First-principles data

## W4Ni4BeB3 [Pm]
r²SCAN results
shear modulus: 178 GPa
Young's modulus: 450 GPa

## Ba3BiN [R-3m]
r2SCAN+rVV10 results
shear modulus: 21 GPa
Young's modulus: 52 GPa

## KBaCu2Sb2 [Pnnm]
r2SCAN+rVV10 results
shear modulus: 25 GPa
Young's modulus: 62 GPa

## Cs5TlSc2(BO3)4 [P-3m1]
r²SCAN results
shear modulus: 34 GPa
Young's modulus: 87 GPa